| formula | space group | theory | remark | heat of formation [eV atom⁻¹] |
|---|---|---|---|---|
| AgSnGaF6 | No. 149 | HSE | doubtful: it includes the strain energy of another functional's geometry | -2.21 |
| TiNbAgAl5 | P4/mmm | GGA-PBEsol | - | -0.22 |
| Sn2Ge4Si3C3 | No. 1 | HSE | - | 0.64 |
| SrLu2Se4 | No. 227 | SOGGA | - | -1.73 |
| MgZrZn | No. 129 | HSE | - | -0.12 |
| Cu2PtNi | No. 47 | LDA | doubtful: it includes the strain energy of another functional's geometry | -0.01 |
| ZrTe2S | No. 11 | rVV10 | - | -0.86 |
| Rb2CdO2 | I4/mmm | LDA | - | -1.37 |